Calculated properties

When a (010)-oriented surface of Ca1 F4 Pb1 (#11) (3.8 Å thick film) is calculated with PBEsol+D3, the ionization potential is 6.97 eV.

When a nanosheet of Ge2 S3 Sn2 Te1 (#6) (2 layers thick) is calculated with rev-vdW-DF2 (remark: doubtful), the ionization potential is 4.84 eV.

When a (010)-oriented surface of Al1 As2 Ga1 (#8) (8.0 Å thick film) is calculated with HSE06@PBE, the ionization potential is 5.72 eV.

We ran GGA-PBE on a (11-20)-oriented surface of Al1 As1 Ga1 N1 (#156) (3.6 Å thick film) and found that its ionization potential is 5.46 eV.

We ran HSE06@PBE on the (11-20) surface of GaAlP2 (P3m1) (5.8 Å film) and found that its ionization potential is 6.17 eV.

When Ge substituting for B in a sheet of BN (1 in 16) is calculated with GGA-PBEsol (remark: doubtful), the ionization potential is 5.17 eV.

When a nanosheet of Hf3 S1 Se5 (#8) (2 layers thick) is calculated with PBE+D3(BJ), the ionization potential is 5.52 eV.

When a (100)-oriented surface of Ge1 Si3 (#31) (7.8-Å-thick slab passivated with hydrogen) is calculated with r²SCAN, the ionization potential is 4.98 eV.

We ran r²SCAN on a (11-20)-oriented surface of Ga1 In1 S3 (#161) (12.7 Å thick film) and found that its ionization potential is 6.93 eV.

When a (11-20)-oriented surface of wurtzite GaSb (6.4 Å thick film) is calculated with PBE+D3, the ionization potential is 4.84 eV. When GaSb (F-43m) is measured, the ionisation energy is 4.8 eV (photoemission threshold).

When a nanosheet of H4 Mg1 O4 Zn1 is calculated with DFT-LDA, the ionization potential is 4.17 eV.

We ran HSE06@PBE on a (110)-oriented surface of chalcopyrite MgSiP2 (16.2 Å thick film) and found that its ionization potential is 5.95 eV.

We ran HSE06@PBE on a (11-20)-oriented surface of Ge3 Si1 (#160) (6.0-Å-thick slab passivated with hydrogen) and found that its ionization potential is 5.03 eV.

When a (110)-oriented surface of cubic BAs (#216) (16.9 Å thick film) is calculated with GGA-PBE, the ionization potential is 5.05 eV.

We ran r²SCAN on a (100)-oriented surface of cassiterite (SnO2) (7.2 Å thick film) and found that its ionization potential is 8.34 eV. Experiment gives SnO2 (P42/mnm) an ionisation energy of 8.6 eV.

When a (110)-oriented surface of rock-salt CsCl (#225) (7.3 Å thick film) is calculated with GGA-PBE, the ionization potential is 5.34 eV. Measurements on CsCl (Pm-3m) find an ionisation energy of 7.71 eV (photoelectric threshold).